DFT results

At the r2SCAN level, V(Ti)^0 in titanium ruthenium oxide (TiRu3O8) [P2/m, no. 10] (48-atom supercell) shows an average outward breathing displacement of the defect's nearest neighbours of 0.229 Å and a largest displacement of a host atom of 0.238 Å.
According to r2SCAN, V(Sb)^0 (site 4 of 5) in Al7As2Sb5 [P1, no. 1] (42-atom supercell) has an average outward breathing displacement of the defect's nearest neighbours of -0.421 Å and a largest displacement of a host atom of 0.670 Å.
According to r2SCAN, V(K)^0 in potassium platinum telluride (K2PtTe2) [C2/m, no. 12] (35-atom supercell) has an average outward breathing displacement of the defect's nearest neighbours of -0.034 Å and a largest displacement of a host atom of 0.365 Å.
According to r2SCAN, V(Sc)^0 (16-fold site) in Sc-Cu-Al compound Sc3Cu2Al7 [C2/m, no. 12] (36-atom supercell) has an average outward breathing displacement of the defect's nearest neighbours of 0.008 Å and a largest displacement of a host atom of 0.126 Å.
According to r2SCAN, V(O)^0 (site 1 of 2) in rubidium zinc oxide (Rb2Zn3O4) [C2/c, no. 15] (36-atom supercell) has an average outward breathing displacement of the defect's nearest neighbours of -0.159 Å and a largest displacement of a host atom of 0.267 Å.
According to r2SCAN, V(Ir)^0 in Ca-Ir compound Ca4Ir [Pm-3m, no. 221] (40-atom supercell) has an average outward breathing displacement of the defect's nearest neighbours of 0.066 Å and a largest displacement of a host atom of 0.066 Å.
At the PBEsol level, a neutral Cu-on-Mg antisite in Mg2Cu5Ga4 [Fmmm] (33-atom cell) shows an average outward breathing displacement of the defect's nearest neighbours of -0.048 Å and a largest displacement of a host atom of 0.734 Å.
At the r2SCAN level, a neutral C vacancy in Ge5Si2C [Cm] (32-atom cell) shows an average outward breathing displacement of the defect's nearest neighbours of -0.214 Å and a largest displacement of a host atom of 1.600 Å.
At the r2SCAN level, V(Si)^0 (next to 3 C) in Si5C2Sn3 [Cm, no. 8] (30-atom supercell) shows an average outward breathing displacement of the defect's nearest neighbours of 0.435 Å and a largest displacement of a host atom of 0.791 Å.
At the r2SCAN level, a neutral Ge vacancy (site 3 of 6) in Ge11C [C2] (24-atom cell) shows an average outward breathing displacement of the defect's nearest neighbours of -0.163 Å and a largest displacement of a host atom of 1.252 Å.
According to r2SCAN, V(Pd)^0 in cobalt palladium oxide (CoPdO3) [R-3, no. 148] (40-atom supercell) has an average outward breathing displacement of the defect's nearest neighbours of -0.009 Å and a largest displacement of a host atom of 0.166 Å.
At the r2SCAN level, a neutral Zn vacancy (site 4 of 4) in Zn7Se6Te [Imm2] (28-atom cell) shows an average outward breathing displacement of the defect's nearest neighbours of -0.077 Å and a largest displacement of a host atom of 0.150 Å.